Simulation summary

According to r2SCAN+rVV10, triclinic CTeO5 in P-1 has a theoretical band gap of 1.7 eV.

At the hybrid DFT (HSE06) level, LiBe2AlO4 in P3m1 shows a theoretical band gap of 8.9 eV.

According to r2SCAN+rVV10, triclinic La2SiN2S2 in P-1 has a theoretical band gap of 0.2 eV.

At the r2SCAN+rVV10 level, hexagonal Cu3P shows a theoretical band gap of 0.0 eV.

At the hybrid DFT (HSE06) level, tetragonal Fe2Y2O5F2 in I41/amd shows a theoretical band gap of 2.3 eV.

At the DFT (r2SCAN) level, trigonal Rh4O3 in P321 shows a theoretical band gap of 0.0 eV.

At the DFT (r2SCAN) level, triclinic SnCr2BaS5 in P-1 shows a theoretical band gap of 0.9 eV.

At the GW (G0W0@HSE06) level, rhombohedral Ga3InTe8Cl12 in R32 (start: HSE06) shows a theoretical band gap of 2.9 eV.